{"formula": "Al(dmap)Cl2* → AlCl2* + dmap* on the Al-terminated Ni2Al3(10-11) surface", "case": "dmap: 1-dimethylamino-2-propoxide", "xc": "RPBE//rev-vdW-DF2", "remark": "this method puts whole depositions too far uphill", "ΔE of reaction with adsorbates at infinite separation [eV]": -0.09}
{"formula": "tetragonal Ta4N3", "sg": "I4/mmm, tetragonal", "case": "interstitial silicon atom, vacancy-ordered rock-salt structure", "xc": "r²SCAN", "net Bader charge of silicon [e]": -0.91, "magnetic moment on the Si atom [μB]": 0, "trace of the relaxation volume tensor [Å³]": 13.8, "d_min(Si-Ta) [Å]": 2.34, "d_min(Si-N) [Å]": 3.03}
{"formula": "H interstitial in amorphous In-Ga-Zn-O (In:Ga:Zn = 4:1:1)", "case": "174-atom sample no. 3, Fermi level at the conduction band minimum, against ½H2", "xc": "HSE06", "remark": "a learned potential made the glass; not checked against measurements", "min. E_f over sites (charge state +1) [eV]": -1.30}
{"formula": "4H-SiC", "case": "complex formed by silicon on the carbon site and a missing carbon atom, on the hexagonal site of C and the quasi-cubic site of C, net spin 1 μB at charge +1 and 0 μB at charge 0, in a metastable form at charge +1", "xc": "HISS", "remark": "this method missed its lab check", "(+/0) defect level above the top of the valence band [eV]": 1.58, "donor ionization energy (+/0) [eV]": 2.10}
{"formula": "amorphous Ga-Zn mixed oxide with a molar Ga-to-Zn ratio of 1:2", "case": "O atom (bonded to 1 Ga and 2 Zn; 2.82 Å from the defect) at an O vacancy (charge 0; the missing O was bonded to 1 Ga and 3 Zn; nearest metals Zn at 1.5 Å, Ga at 1.7 Å, Zn at 2.2 Å, Zn at 2.2 Å and Zn at 3.3 Å)", "xc": "LAK on r²SCAN geometries", "remark": "such values missed their lab check; a learned potential made the glass", "¹⁷O C_Q [MHz]": 4.66}
{"formula": "alpha-Al2O3", "case": "complex formed by a substitutional magnesium impurity at the aluminum site and a substitutional silicon impurity at the aluminum site, charge +1, spin 1/2, about C1 symmetry, nucleus: Si with 6 O at 1.76 to 1.89 Å, part of the defect, 5.56 Å from the atom with the most spin", "xc": "DD-PBE0 on HSE06 geometries", "remark": "the isotropic part lacks core polarization", "isotropic HFCC of ²⁹Si [MHz]": 0.04, "anisotropic part b of the silicon-29 hyperfine interaction (where A∥ = a + 2b) [MHz]": -0.08}
{"formula": "diamond cubic Si", "sg": "Fd-3m", "case": "Bi on Si's site next to Te on Si's site, charge 0, spin 1/2, about C3v symmetry, nucleus: Si with 4 Si at 2.36 Å, 4.48 Å from the atom with the most spin, mean of 3 alike, the higher in isotropic coupling's size of 2 such", "xc": "HSE06", "remark": "probably depends on the cell's size", "integrated spin magnetization in the atom's Voronoi volume [electrons]": 0.002, "integrated s spin density inside the atomic PAW sphere [electrons]": 0.002}
{"formula": "amorphous InGaZnO4 with 6.9 × 10¹⁴ OH groups/cm²", "case": "reaction O-H* + O-TaCl4* → (O)2TaCl3* + HCl (later ligand exchange; following O-H* + TaCl5 → O-TaCl4* + HCl; the grafted Ta is bonded to one O and one OH of the surface), 1.16 nm² cell", "xc": "HSE06-D3(BJ)//r²SCAN+rVV10", "remark": "one patch of a glass that a learned potential made", "calculated energy gap of the unreacted thin slab including surface states [eV]": 2.96, "slab HOMO energy vs. vacuum before reaction [eV]": -7.37, "lowest unoccupied orbital energy of the unreacted slab on the vacuum scale [eV]": -4.41, "calculated thin-slab band gap including surface states at the transition state [eV]": 3.00, "calculated thin-slab band gap including surface states after the reaction and removal of any gaseous product [eV]": 2.95, "E_HOMO (slab, vs. vacuum, after reaction, any gas product removed) [eV]": -7.43}